{"formula": "β-Si₃N₄", "sg": "P6₃/m", "case": "(0001) facet, 7.3 Å thick layer", "xc": "PBEsol", "valence band maximum below the vacuum level [eV]": 5.81}
{"formula": "HgZnSeTe", "sg": "R3m", "xc": "Stillinger-Weber (force field)", "bulk modulus B0 [GPa]": 56}
{"formula": "CdZnSe2", "sg": "P3m1", "case": "(11-20) surface, 6.2 Å film", "xc": "PBEsol", "γ_surf [J m⁻²]": 0.32}
{"formula": "6H-CdI₂", "sg": "P3̄m1", "case": "isolated sheet, 1 ML", "xc": "PBEsol", "E_vac − E_CBM [eV]": 3.93}